1. 2H-molybdenum diselenide [P63/mmc, hexagonal], substitutional Sr on the Mo site: r2SCAN+rVV10 distance from the Sr atom to its nearest neighbour, Se (charge 0) 2.76 Å, displacement of the Sr atom from the lattice site (charge 0) 0.23 Å